Calculated properties

compound & space group & functional & average net Bader charge per Er atom [e] & average net Bader charge per Pd atom [e] & average net Bader charge per In atom [e] \\
\hline
ErPdIn & P$\bar{6}$2m, no. 189 & r²SCAN & 1.60 & -1.38 & -0.21 \\